Computed values

Q: What does r2SCAN+rVV10 give for monoclinic MnSe4Sn (P2/m) (T/K = 300) (remark: metallic, and in good metals electrons carry most of the heat; the lattice part leaves out scattering by electrons, so may be too high)?
A: The lattice thermal conductivity within one 100 nm grain (a) is 6.5 W/(m K), the lattice thermal conductivity within one 100 nm grain (b) is 8.2 W/(m K) and the lattice thermal conductivity within one 100 nm grain (c) is 1.3 W/(m K).

Q: What does r2SCAN+rVV10 give for orthorhombic Ba3ClGaS4 (Pnma) (T/K = 300)?
A: The lattice thermal conductivity within one 100 nm grain (a) is 0.62 W/(m K), the lattice thermal conductivity within one 100 nm grain (b) is 0.77 W/(m K) and the lattice thermal conductivity within one 100 nm grain (c) is 0.64 W/(m K).

Q: What does r2SCAN+U give for rhombohedral B2BiFeO6 (R-3) (T/K = 600)?
A: The lattice thermal conductivity within one 100 nm grain (a) is 2.5 W/(m K), the lattice thermal conductivity within one 100 nm grain (b) is 2.5 W/(m K) and the lattice thermal conductivity within one 100 nm grain (c) is 1.9 W/(m K).

Q: What does r2SCAN+U give for CuCr3O8 (C2/m) (at 600 K)?
A: The lattice thermal conductivity within one 100 nm grain (a) is 1.9 W/(m K), the lattice thermal conductivity within one 100 nm grain (b) is 2.4 W/(m K) and the lattice thermal conductivity within one 100 nm grain (c) is 1.2 W/(m K).

Task: estimate the r2SCAN+rVV10 result for BaSrMgAsP (Cmc21) (at 300 K).
Answer: lattice thermal conductivity within one 100 nm grain (a) 2.9 W/(m K), lattice thermal conductivity within one 100 nm grain (b) 1.2 W/(m K) and lattice thermal conductivity within one 100 nm grain (c) 1.7 W/(m K)

Q: What does r2SCAN+U give for tetragonal LaMnO4 (I41/amd) (T/K = 300)?
A: The lattice thermal conductivity within one 100 nm grain (a) is 4.9 W/(m K), the lattice thermal conductivity within one 100 nm grain (b) is 4.9 W/(m K) and the lattice thermal conductivity within one 100 nm grain (c) is 6.8 W/(m K).

Task: estimate the r2SCAN+U result for tetragonal CaMnO6Ti2 (P42mc) (T/K = 600).
Answer: lattice thermal conductivity within one 100 nm grain (a) 2.6 W/(m K), lattice thermal conductivity within one 100 nm grain (b) 2.6 W/(m K) and lattice thermal conductivity within one 100 nm grain (c) 2.1 W/(m K)

Task: estimate the r2SCAN result for tetragonal Ag2BeSe4Si (I-4) (T/K = 300).
Answer: lattice thermal conductivity within one 100 nm grain (a) 0.75 W/(m K), lattice thermal conductivity within one 100 nm grain (b) 0.75 W/(m K) and lattice thermal conductivity within one 100 nm grain (c) 0.58 W/(m K)

Q: What does r2SCAN give for rhombohedral Cr3GaSe8Zn2 (R-3m) (T/K = 600)?
A: The lattice thermal conductivity within one 100 nm grain (a) is 2.3 W/(m K), the lattice thermal conductivity within one 100 nm grain (b) is 2.3 W/(m K) and the lattice thermal conductivity within one 100 nm grain (c) is 2.2 W/(m K).

Task: estimate the r2SCAN result for orthorhombic IrS2 (Pnma) (T/K = 600).
Answer: lattice thermal conductivity within one 100 nm grain (a) 3.3 W/(m K), lattice thermal conductivity within one 100 nm grain (b) 14 W/(m K) and lattice thermal conductivity within one 100 nm grain (c) 4.2 W/(m K)

Q: What does r2SCAN give for tetragonal F4PdSr (I4/mcm) (T/K = 300)?
A: The lattice thermal conductivity within one 100 nm grain (a) is 3.4 W/(m K), the lattice thermal conductivity within one 100 nm grain (b) is 3.4 W/(m K) and the lattice thermal conductivity within one 100 nm grain (c) is 4.2 W/(m K).

Task: estimate the r2SCAN result for rhombohedral F6MgSi (R-3) (T/K = 600).
Answer: lattice thermal conductivity within one 100 nm grain (a) 2.7 W/(m K), lattice thermal conductivity within one 100 nm grain (b) 2.7 W/(m K) and lattice thermal conductivity within one 100 nm grain (c) 3.4 W/(m K)

Task: estimate the r2SCAN+rVV10 result for Sr2Ca2As2O (I4/mmm) (at 600 K).
Answer: lattice thermal conductivity within one 100 nm grain (a) 1.9 W/(m K), lattice thermal conductivity within one 100 nm grain (b) 1.9 W/(m K) and lattice thermal conductivity within one 100 nm grain (c) 1.2 W/(m K)

Task: estimate the r2SCAN+rVV10 result for rhombohedral CrHf3Se8 (R-3m) (T/K = 600) (remark: metallic, and in good metals electrons carry most of the heat; the lattice part leaves out scattering by electrons, so may be too high).
Answer: lattice thermal conductivity within one 100 nm grain (a) 2.4 W/(m K), lattice thermal conductivity within one 100 nm grain (b) 2.4 W/(m K) and lattice thermal conductivity within one 100 nm grain (c) 0.51 W/(m K)

Q: What does r2SCAN give for trigonal F6Mg2Sn (P-31m) (T/K = 300)?
A: The lattice thermal conductivity within one 100 nm grain (a) is 2.4 W/(m K), the lattice thermal conductivity within one 100 nm grain (b) is 2.4 W/(m K) and the lattice thermal conductivity within one 100 nm grain (c) is 1.8 W/(m K).

Task: estimate the r2SCAN+U result for monoclinic Ca2NiO6Te (P21/c) (T/K = 300).
Answer: lattice thermal conductivity within one 100 nm grain (a) 4.1 W/(m K), lattice thermal conductivity within one 100 nm grain (b) 3.9 W/(m K) and lattice thermal conductivity within one 100 nm grain (c) 4.2 W/(m K)

Q: What does r2SCAN+rVV10 give for rhombohedral MgMnSe2 (R3m) (T/K = 300)?
A: The lattice thermal conductivity within one 100 nm grain (a) is 6.4 W/(m K), the lattice thermal conductivity within one 100 nm grain (b) is 6.4 W/(m K) and the lattice thermal conductivity within one 100 nm grain (c) is 5.1 W/(m K).

Q: What does r2SCAN give for rhombohedral Ba3O9Pt2 (R-3c) (T/K = 300) (remark: metallic, and in good metals electrons carry most of the heat; the lattice part leaves out scattering by electrons, so may be too high)?
A: The lattice thermal conductivity within one 100 nm grain (a) is 1.7 W/(m K), the lattice thermal conductivity within one 100 nm grain (b) is 1.7 W/(m K) and the lattice thermal conductivity within one 100 nm grain (c) is 1.8 W/(m K).

Task: estimate the r2SCAN+U result for TiV2O6 (Cm) (at 300 K).
Answer: lattice thermal conductivity within one 100 nm grain (a) 3.7 W/(m K), lattice thermal conductivity within one 100 nm grain (b) 6.7 W/(m K) and lattice thermal conductivity within one 100 nm grain (c) 5.4 W/(m K)

Task: estimate the r2SCAN+rVV10 result for tetragonal P2Sr3 (I-42d) (T/K = 600).
Answer: lattice thermal conductivity within one 100 nm grain (a) 0.71 W/(m K), lattice thermal conductivity within one 100 nm grain (b) 0.71 W/(m K) and lattice thermal conductivity within one 100 nm grain (c) 0.73 W/(m K)

Q: What does r2SCAN+U give for Zn2Mn3O8 (P63mc) (at 300 K)?
A: The lattice thermal conductivity within one 100 nm grain (a) is 9.0 W/(m K), the lattice thermal conductivity within one 100 nm grain (b) is 9.0 W/(m K) and the lattice thermal conductivity within one 100 nm grain (c) is 4.5 W/(m K).

Q: What does r2SCAN give for rhombohedral AlCr3Mn2Se8 (R-3m) (T/K = 600)?
A: The lattice thermal conductivity within one 100 nm grain (a) is 3.0 W/(m K), the lattice thermal conductivity within one 100 nm grain (b) is 3.0 W/(m K) and the lattice thermal conductivity within one 100 nm grain (c) is 2.9 W/(m K).

Task: estimate the r2SCAN result for La2O2Te (I4/mmm) (at 600 K).
Answer: lattice thermal conductivity within one 100 nm grain (a) 3.7 W/(m K), lattice thermal conductivity within one 100 nm grain (b) 3.7 W/(m K) and lattice thermal conductivity within one 100 nm grain (c) 1.4 W/(m K)

Q: What does r2SCAN+U give for tetragonal BiCoO6Sb (P42nm) (T/K = 600)?
A: The lattice thermal conductivity within one 100 nm grain (a) is 4.6 W/(m K), the lattice thermal conductivity within one 100 nm grain (b) is 4.6 W/(m K) and the lattice thermal conductivity within one 100 nm grain (c) is 4.2 W/(m K).